First-principles data

[DFT-r2SCAN] Mg2CdZn2O5 [Cm, #8], neutral interstitial hydrogen atom, 30-atom supercell: maximum atomic displacement in the host lattice = 0.417 Å
[DFT-r2SCAN] AlGaB4N6 [Pm, #6], neutral nitrogen vacancy defect (site 3 of 6), 24-atom supercell: maximum atomic displacement in the host lattice = 0.177 Å